Calculated properties

crystal & space group & system & theory & remark & result \\
\hline
cation-codoped polar orthorhombic HfO2 containing La (6.25% of cation sites) and Nb (6.25% of cation sites) & - & stress-free boundary conditions, one quasirandom Hf28La2Nb2O64 simulation cell, whole-cell polarization switching that swaps polar and spacer layers & DFT (LDA) & not checked against measurements; the band's highest image may be no saddle; another path to the same state is lower & energy barrier for polarization reversal 113.1 meV per formula unit \\
Mo(110) with 7.2 × 10¹⁴ F atoms/cm² adsorbed onto its 0.5 ML (2×1) phase of threefold-hollow O & - & removal of one surface atom as Mo(g), 1.12 nm² supercell & rev-vdW-DF2//r²SCAN+rVV10 & not checked against measurements; a rebuilt layer, which a real surface needn't reach; an upper bound & lowest-energy removal cost among the sites examined, any ligands taken off the surface 7.65 eV \\
underdense amorphous InGaZnO4 of density 5.53 g/cm³ & - & Ga atom (neighbours O at 1.86, 1.91, 2.02 and 2.05 Å; H at 1.72 Å; nearest metal Zn at 2.63 Å; 1.72 Å from the defect) at an O vacancy holding one H (charge +1; as H on metal; the missing O was bonded to 1 Ga and 3 Zn; nearest metals Ga at 1.9 Å, Zn at 2.1 Å, Zn at 2.7 Å, Zn at 3.3 Å and Zn at 3.4 Å) & r²SCAN ΔSCF & not checked against measurements; a learned potential made the glass; without the cell's charged background, about 0.2 eV higher per unit of positive charge & gallium 2p core-level binding energy minus its mean value in the film without defects 0.28 eV \\
gaseous Ru(CO)4(PF3) & - & name: tetracarbonyl(trifluorophosphine)ruthenium & binary-encounter-Bethe (BEB) theory on Hartree-Fock orbitals with an ωB97M-V threshold & not checked against measurements; Hartree-Fock's electronic state may differ from DFT's & Maxwellian-averaged ionization rate coefficient at an electron temperature of 2 eV 3.8e-16 m³/s; Maxwellian-averaged ionization rate coefficient at an electron temperature of 3 eV 2.6e-15 m³/s; Maxwellian-averaged ionization rate coefficient at an electron temperature of 5 eV 1.7e-14 m³/s; Maxwellian-averaged ionization rate coefficient at an electron temperature of 10 eV 9.7e-14 m³/s \\
substitutional Nb at the Al site in amorphous Al2O3 between two Mo(110) electrodes & - & interface 1, 2.4 Å from the electrode's outer plane, site bound to 4 O, 8.9×10¹³ /cm² & DFT (r2SCAN) & one site in one model; includes another atom's leaving its site; includes a wider rearrangement of the stack; not checked against measurements & formation energy at the electrode's Fermi level (against bcc Nb and fcc Al) 0.86 eV \\
the reaction Al(acac)I* → AlI* + acac* on Al/Sc-terminated Al3Sc(111) & - & acac: acetylacetonate & rev-vdW-DF2 & this method puts whole depositions too far uphill & reaction energy with each species adsorbed separately 0.30 eV \\
elementary step SiHF* → SiH* + F* on the Si termination of C54-TiSi2(111) at 17.6 nm⁻² Si precoverage & - & supercell area of 1.36 nm² & optB88-vdW//rev-vdW-DF2 & the same calculation in rev-vdW-DF2 missed its lab check on clean surfaces' barriers; the layer has a lower arrangement that the search missed; the surface itself rearranges; the layer rearranges into a lower form than its reference; the search may have missed a lower arrangement of the layer & change in transition-state energy from the clean surface, with both energies relative to the gas -0.35 eV \\
model SiOCH: methylated a-SiO2, 2.8 Si-CH3 nm⁻², 1.4 OH nm⁻² & - & reaction O-H* + Ru(PhEt)(Et-chd) → O-Ru(Et-chd)(PhEt·H)* (Ru(PhEt)(Et-chd) = (1-ethyl-1,4-cyclohexadiene)(ethylbenzene)ruthenium), surface cell area 1.45 nm² & HSE06-D3(BJ)//r²SCAN+rVV10 & not checked against measurements; one patch of a glass that a learned potential made; the slab may have a lower form & reaction energy from the separated reactants to the adsorbed products -0.34 eV \\
AlN & P63mc & (0001) Shockley partial with b = 1/3⟨1-100⟩ and 30° character, Burgers vector 1/3⟨1-100⟩, line along ⟨11-20⟩, glide plane (0001), core structure: shuffle set, without the glide set's core column, dipole array with cores 14 Å apart & DFT (r2SCAN) & the same calculation in HSE06 missed its lab check & highest occupied level relative to the bulk VBM, over both cores (bulk band gap 4.91 eV) 0.81 eV; energy of the lowest empty state with respect to the top of the bulk valence band, taken over both cores, at a bulk energy gap of 4.91 eV 1.52 eV \\
diamond cubic Si & Fd-3m & substitutional Ga adjacent to Fe at an interstitial site, charge +1, spin 2, about Cs symmetry, nucleus: Si with 3 Si at 2.35 to 2.40 Å, 1 Ga at 2.49 Å and 1 Fe at 2.62 Å, 2.62 Å from the atom with the most spin, mean of 2 alike & PBEsol on HSE06 geometries & the isotropic part lacks core polarization & A_iso(²⁹Si) -6.32 MHz; anisotropic part b of the silicon-29 hyperfine interaction (where A∥ = a + 2b) -2.74 MHz \\
amorphous Al2O3 surface bearing 7.2 OH groups per nm² & - & reaction C3H7O* + H* → iPrOH at a full inhibitor layer of isopropanol (bound by iPrOH + OH* → C3H7O* + H2O; 3.6 per nm²), surface cell area 1.11 nm² & rev-vdW-DF2//r²SCAN+rVV10 & r2SCAN+rVV10 missed its lab check on layers' densities and losses; one patch of a glass that a learned potential made; the slab has a lower form & Ea 0.77 eV; reaction energy with products adsorbed 0.34 eV; E_rxn, separated final state 1.35 eV; desorption energy E_des of the gas-phase product 1.01 eV \\
N4Si3 & - & N recoil, beta-Si3N4 lattice, 182 atoms, 0 K, site with 3 Si nearest neighbours and on no triad axis, knock-on direction ca. 3° off [11-20], at 60° to an outgoing bond vector, extrapolating to pass 1.4 Å from an N site after 2.5 Å, single run at recoil energy 24.8 eV & DFT (r2SCAN) & not checked against measurements & excess potential energy ΔE_pot over the pristine lattice at the trajectory's highest-energy snapshot 20.02 eV \\